r²SCAN run on La3CuGe2 (Pnma) finished: V_zz(Cu) = 7.42 ×10²¹ V/m², copper electric field gradient (EFG) asymmetry parameter = 0.10, magnitude of e²qQ/h at the Cu site = 39.5 MHz, highest pure quadrupole resonance frequency of copper = 19.8 MHz
r²SCAN run on BaAg2ZnF6 (P21/c) finished: V_zz(Zn) = -3.13 ×10²¹ V/m², zinc electric field gradient (EFG) asymmetry parameter = 0.49, magnitude of e²qQ/h at the Zn site = 9.22 MHz, highest pure quadrupole resonance frequency of zinc = 2.65 MHz
r²SCAN run on rhombohedral Al3Ag6Sr2 (R-3c) finished: V_zz(Al) = -0.97 ×10²¹ V/m², aluminum electric field gradient (EFG) asymmetry parameter = 0.22, magnitude of e²qQ/h at the Al site = 3.45 MHz, highest pure quadrupole resonance frequency of aluminum = 1.02 MHz
r²SCAN+rVV10 run on cubic TiAg3KS4 (P-43m) finished: V_zz(K) = 0.00 ×10²¹ V/m², V_zz(Ag) = -4.73 ×10²¹ V/m², silver electric field gradient (EFG) asymmetry parameter = 0.00, V_zz(Ti) = 0.00 ×10²¹ V/m², V_zz(S) = -4.23 ×10²¹ V/m², sulfur electric field gradient (EFG) asymmetry parameter = 0.00
r²SCAN run on monoclinic AgLa4C (C2/c) finished: V_zz(Ag) = -5.87 ×10²¹ V/m², silver electric field gradient (EFG) asymmetry parameter = 0.39, V_zz(C) = -0.79 ×10²¹ V/m², carbon electric field gradient (EFG) asymmetry parameter = 0.02
r²SCAN+U run on trigonal MoCrYO6 (P-31c) finished: V_zz(Y) = -1.93 ×10²¹ V/m², yttrium electric field gradient (EFG) asymmetry parameter = 0.00, V_zz(Cr) = -0.154 ×10²¹ V/m², chromium electric field gradient (EFG) asymmetry parameter = 0.00, magnitude of e²qQ/h at the Cr site = 0.559 MHz, highest pure quadrupole resonance frequency of chromium = 0.279 MHz
r²SCAN run on tetragonal Bi2NiNb4 (I4/mcm) finished: V_zz(Nb) = 6.27 ×10²¹ V/m², niobium electric field gradient (EFG) asymmetry parameter = 0.49, magnitude of e²qQ/h at the Nb site = 48.5 MHz, highest pure quadrupole resonance frequency of niobium = 7.93 MHz, V_zz(Ni) = 4.60 ×10²¹ V/m², nickel electric field gradient (EFG) asymmetry parameter = 0.00
r²SCAN+rVV10 run on monoclinic C13H15F3N2OS (P21) finished: V_zz(O) = 14.5 ×10²¹ V/m², oxygen electric field gradient (EFG) asymmetry parameter = 0.41, magnitude of e²qQ/h at the O site = 8.97 MHz, highest pure quadrupole resonance frequency of oxygen = 2.61 MHz, V_zz(S) = -21.2 ×10²¹ V/m², sulfur electric field gradient (EFG) asymmetry parameter = 0.55
r²SCAN run on orthorhombic Zn2CuPt (Pmmn) finished: V_zz(Cu) = -2.02 ×10²¹ V/m², copper electric field gradient (EFG) asymmetry parameter = 0.93, magnitude of e²qQ/h at the Cu site = 10.8 MHz, highest pure quadrupole resonance frequency of copper = 6.11 MHz, V_zz(Zn) = 1.94 ×10²¹ V/m², zinc electric field gradient (EFG) asymmetry parameter = 0.48
r²SCAN run on hexagonal In3Pd2RhMg3 (P-62m) finished: V_zz(Mg) = -0.41 ×10²¹ V/m², magnesium electric field gradient (EFG) asymmetry parameter = 0.36, magnitude of e²qQ/h at the Mg site = 1.95 MHz, highest pure quadrupole resonance frequency of magnesium = 0.571 MHz, V_zz(Rh) = 3.15 ×10²¹ V/m², rhodium electric field gradient (EFG) asymmetry parameter = 0.00
r²SCAN run on monoclinic Zr8CO3 (C2/m) finished: V_zz(C) = 0.07 ×10²¹ V/m², carbon electric field gradient (EFG) asymmetry parameter = 0.62
r²SCAN run on Ta4RuC2 (Cmcm) finished: V_zz(Ru) = 8.57 ×10²¹ V/m², ruthenium electric field gradient (EFG) asymmetry parameter = 0.84, magnitude of e²qQ/h at the Ru site = 95.3 MHz, highest pure quadrupole resonance frequency of ruthenium = 25.9 MHz, V_zz(C) = -0.31 ×10²¹ V/m², carbon electric field gradient (EFG) asymmetry parameter = 0.32
r²SCAN+rVV10 run on CsCeSiS4 (Pnma) finished: V_zz(Cs) = 6.74 ×10²¹ V/m², cesium electric field gradient (EFG) asymmetry parameter = 0.20, magnitude of e²qQ/h at the Cs site = 0.559 MHz, highest pure quadrupole resonance frequency of cesium = 0.119 MHz, V_zz(Si) = -1.06 ×10²¹ V/m², silicon electric field gradient (EFG) asymmetry parameter = 0.28
r²SCAN+rVV10 run on monoclinic CaRbGeBr5 (C2/c) finished: V_zz(Rb) = 3.05 ×10²¹ V/m², rubidium electric field gradient (EFG) asymmetry parameter = 0.26, magnitude of e²qQ/h at the Rb site = 9.85 MHz, highest pure quadrupole resonance frequency of rubidium = 4.98 MHz, V_zz(Ca) = 2.08 ×10²¹ V/m², calcium electric field gradient (EFG) asymmetry parameter = 0.30
r²SCAN run on hexagonal InTa2B (P63/mmc) finished: V_zz(Ta) = 13.1 ×10²¹ V/m², tantalum electric field gradient (EFG) asymmetry parameter = 0.00, magnitude of e²qQ/h at the Ta site = 1008 MHz, highest pure quadrupole resonance frequency of tantalum = 216 MHz, V_zz(In) = -20.7 ×10²¹ V/m², indium electric field gradient (EFG) asymmetry parameter = 0.00
r²SCAN run on Ti5Au6Al (Immm) finished: V_zz(Al) = -0.75 ×10²¹ V/m², aluminum electric field gradient (EFG) asymmetry parameter = 0.73, magnitude of e²qQ/h at the Al site = 2.67 MHz, highest pure quadrupole resonance frequency of aluminum = 0.740 MHz
r²SCAN+rVV10 run on triclinic C9H14ClNO4 (P-1) finished: V_zz(N) = 1.65 ×10²¹ V/m², nitrogen electric field gradient (EFG) asymmetry parameter = 0.31, magnitude of e²qQ/h at the N site = 0.816 MHz, highest pure quadrupole resonance frequency of nitrogen = 0.676 MHz, V_zz(Cl) = 0.29 ×10²¹ V/m², chlorine electric field gradient (EFG) asymmetry parameter = 0.69
r²SCAN+rVV10 run on Cd3(CO3)(SeO3)(OH)2 (Pnma) finished: V_zz(H) = 4.36 ×10²¹ V/m², hydrogen electric field gradient (EFG) asymmetry parameter = 0.01, magnitude of e²qQ/h at the H site = 0.302 MHz, highest pure quadrupole resonance frequency of hydrogen = 0.227 MHz, V_zz(C) = 3.02 ×10²¹ V/m², carbon electric field gradient (EFG) asymmetry parameter = 0.12
r²SCAN run on tetragonal SnNa2GeO5 (P4/nmm) finished: V_zz(Ge) = 2.04 ×10²¹ V/m², germanium electric field gradient (EFG) asymmetry parameter = 0.00, magnitude of e²qQ/h at the Ge site = 9.66 MHz, highest pure quadrupole resonance frequency of germanium = 1.61 MHz
r²SCAN run on RuRh6Pd (P4/mmm) finished: V_zz(Ru) = -0.76 ×10²¹ V/m², ruthenium electric field gradient (EFG) asymmetry parameter = 0.00, magnitude of e²qQ/h at the Ru site = 8.49 MHz, highest pure quadrupole resonance frequency of ruthenium = 2.55 MHz, V_zz(Pd) = -0.38 ×10²¹ V/m², palladium electric field gradient (EFG) asymmetry parameter = 0.00
r²SCAN run on tetragonal RuMnTaTi (P4mm) finished: V_zz(Ru) = -0.56 ×10²¹ V/m², ruthenium electric field gradient (EFG) asymmetry parameter = 0.00, magnitude of e²qQ/h at the Ru site = 6.19 MHz, highest pure quadrupole resonance frequency of ruthenium = 1.86 MHz
r²SCAN run on rhombohedral InAu2Sr (R-3m) finished: V_zz(Sr) = -2.94 ×10²¹ V/m², strontium electric field gradient (EFG) asymmetry parameter = 0.00, magnitude of e²qQ/h at the Sr site = 21.7 MHz, highest pure quadrupole resonance frequency of strontium = 3.61 MHz, V_zz(In) = 14.8 ×10²¹ V/m², indium electric field gradient (EFG) asymmetry parameter = 0.00
r²SCAN run on monoclinic Zn2PdBa8 (C2/m) finished: V_zz(Pd) = -2.32 ×10²¹ V/m², palladium electric field gradient (EFG) asymmetry parameter = 0.41, magnitude of e²qQ/h at the Pd site = 37.0 MHz, highest pure quadrupole resonance frequency of palladium = 10.8 MHz, V_zz(Zn) = -1.20 ×10²¹ V/m², zinc electric field gradient (EFG) asymmetry parameter = 0.52
r²SCAN+rVV10 run on monoclinic TlRbSe (P21/m) finished: V_zz(Se) = -6.84 ×10²¹ V/m², selenium electric field gradient (EFG) asymmetry parameter = 0.40